Calculated properties

Crystal & Symmetry & System & Functional & Remark & Result \\
\hline
Pt6Mn5Fe & C2/m & - & MACE-MPA-0 (machine-learned potential) & without LO-TO splitting & highest Γ-point phonon frequency 218 cm⁻¹ \\
CoO6WY2 & R-3 & - & DFT-HSE06 & doubtful: it includes the strain energy of another functional's geometry & formation energy from the elements -2.54 eV per atom \\
Co3PdTe8 & C2/m & under uniaxial strain of -0.8% in the [010] direction & DFT-r2SCAN & - & length of lattice vector a 11.17 angstrom; b-axis lattice constant 7.621 angstrom; c-axis lattice parameter 8.636 angstrom; ρ_calc 7.606 g/cm³; nearest-neighbor distance averaged over all atoms 2.555 angstrom; minimum first-shell coordination distance d_min of Co 2.534 angstrom \\
SiC7 & Cm & - & r2SCAN-L & - & computed energy band gap 2.11 eV \\
MnRh2Ga4 & P4/mmm & - & BEEF-vdW & - & volume per atom 15.4 A^3/atom \\
AlHg2NaS4 & I-42m & - & DFT-r2SCAN & - & hole effective mass (harmonic mean over directions) 0.652 m_0 \\
Hf3Ta2CrN6 & P3m1 & - & DFT-HSE06 & doubtful: it includes the strain energy of another functional's geometry & formation energy from the elements -1.34 eV per atom \\
Y2Mn2Ga2C & C2/m & - & PET-OMat-S (machine-learned potential) & - & Voigt–Reuss–Hill shear modulus 52.35 GPa; VRH-averaged elastic modulus E 133.0 GPa; ν_H 0.271; longitudinal acoustic velocity (polycrystalline average) 5.183 km s⁻¹; transverse elastic wave velocity in the polycrystal 2.906 km s⁻¹; Debye temperature derived from elastic moduli 375.9 K \\
C5H5FBrN & P21/m & - & r2SCAN+D3(BJ) & doubtful & hole effective mass (harmonic mean over directions) 2.466 m_0 \\
PtRh2V3 & P4/mmm & - & RPA@r2SCAN & - & formation energy from the elements -0.47 eV per atom \\
KNaSr2Cl6 & R3 & -2.4% biaxial strain in the (10-10) plane, other dimensions held & OFR2 & doubtful & hole effective mass (harmonic mean over directions) 1.661 m_0 \\
CoGe2Ni3Si2 & Pm & - & DFT-r2SCAN & - & ρ_calc 7.263 g/cm³; nearest-neighbor distance averaged over all atoms 2.287 angstrom; length of lattice vector a 5.196 angstrom; b-axis lattice constant 3.328 angstrom; c-axis lattice parameter 5.771 angstrom; cell angle beta (conventional cell) 90.17 deg \\
C2HfSi & Pmm2 & - & vdW-DF & - & electronic DOS in a window of about ±0.2 eV centered on the Fermi energy 0.371 states/eV per atom; average Fermi velocity 5.794 10⁵ m/s \\
BIn2NSc6 & P4/mmm & - & DFT-PBEsol & - & formation energy from the elements -0.84 eV per atom \\
O2SSc6Zr3 & C2/m & - & AM05 & - & electronic DOS in a window of about ±0.4 eV centered on the Fermi energy 0.970 states/eV per atom \\
HSScSe & Cmc2_1 & - & rev-vdW-DF2 & - & volume per atom 21.4 A^3/atom \\